Calculated properties

Within DFT-r2SCAN, CuHfRh2 in Fm-3m is found to have an average Bader volume per Hf atom of 12.1 Å3, an average Bader volume per Rh atom of 17.7 Å3 and an average Bader volume per Cu atom of 11.8 Å3.

IrPt4Rh5 in P4/mmm was studied in DFT-r2SCAN, where its average Bader volume per Rh atom equals 13.4 Å3, its average Bader volume per Ir atom equals 14.7 Å3 and its average Bader volume per Pt atom equals 15.6 Å3.

GeLa2Pd3Sn4 in P-4m2 was studied in DFT-r2SCAN, where its average Bader volume per La atom equals 24.1 Å3, its average Bader volume per Pd atom equals 23.1 Å3, its average Bader volume per Sn atom equals 23.1 Å3 and its average Bader volume per Ge atom equals 22.3 Å3.

Within DFT-r2SCAN, Ca2O6OsRu in P21/m is found to have an average Bader volume per Ca atom of 11.1 Å3, an average Bader volume per Ru atom of 11.3 Å3, an average Bader volume per Os atom of 11.1 Å3 and an average Bader volume per O atom of 11.7 Å3.

beta-B3BiO6 was studied in DFT-r2SCAN, where its average Bader volume per Bi atom equals 18.3 Å3, its average Bader volume per B atom equals 1.3 Å3 and its average Bader volume per O atom equals 13.6 Å3.

Au2SnZn in P21/m was studied in DFT-r2SCAN, where its average Bader volume per Au atom equals 22.1 Å3, its average Bader volume per Zn atom equals 12.5 Å3 and its average Bader volume per Sn atom equals 20.3 Å3.

Pd7Sb2Y in I4/mmm was studied in DFT-r2SCAN, where its average Bader volume per Y atom equals 13.2 Å3, its average Bader volume per Pd atom equals 19.0 Å3 and its average Bader volume per Sb atom equals 19.1 Å3.

Within DFT-r2SCAN, Ga5MgSc4 in P4/mmm is found to have an average Bader volume per Sc atom of 12.3 Å3, an average Bader volume per Mg atom of 6.2 Å3 and an average Bader volume per Ga atom of 26.1 Å3.

Within r2SCAN+rVV10, AuBr7K2 in I4/mmm is found to have an average Bader volume per K atom of 27.8 Å3, an average Bader volume per Au atom of 18.9 Å3 and an average Bader volume per Br atom of 38.4 Å3.

Within DFT-r2SCAN, Ba2O4Pt in I4/mmm is found to have an average Bader volume per Ba atom of 23.0 Å3, an average Bader volume per Pt atom of 12.1 Å3 and an average Bader volume per O atom of 13.0 Å3.

Bi4La3Rh3 in I-43d was studied in r2SCAN+rVV10, where its average Bader volume per La atom equals 22.3 Å3, its average Bader volume per Rh atom equals 22.4 Å3 and its average Bader volume per Bi atom equals 30.4 Å3.

Within DFT-r2SCAN, PdSrZn2 in Cmcm is found to have an average Bader volume per Sr atom of 20.4 Å3, an average Bader volume per Pd atom of 23.8 Å3 and an average Bader volume per Zn atom of 21.0 Å3.

Within r2SCAN+U+rVV10, Cl5Cu2Rb2 in Ima2 is found to have an average Bader volume per Rb atom of 26.1 Å3, an average Bader volume per Cu atom of 13.9 Å3 and an average Bader volume per Cl atom of 30.0 Å3.

Within r2SCAN+rVV10, C3H7BaN3O3S3 in P21/c is found to have an average Bader volume per Ba atom of 24.9 Å3, an average Bader volume per C atom of 7.2 Å3, an average Bader volume per O atom of 17.2 Å3, an average Bader volume per N atom of 14.5 Å3, an average Bader volume per H atom of 2.2 Å3 and an average Bader volume per S atom of 29.0 Å3.

Within DFT-r2SCAN, Ga2Sr4Zn in I4/mmm is found to have an average Bader volume per Sr atom of 24.1 Å3, an average Bader volume per Zn atom of 43.5 Å3 and an average Bader volume per Ga atom of 47.0 Å3.

La3SSe2 in P-3m1 was studied in r2SCAN+rVV10, where its average Bader volume per La atom equals 23.2 Å3, its average Bader volume per Se atom equals 32.4 Å3 and its average Bader volume per S atom equals 28.3 Å3.